First-principles data

DFT-PBE run on SiSn (space group P-6m2) finished: bulk modulus = 55 GPa
DFT-PBEsol run on HfW2MoO8 (space group P2/m) finished: bulk modulus = 256 GPa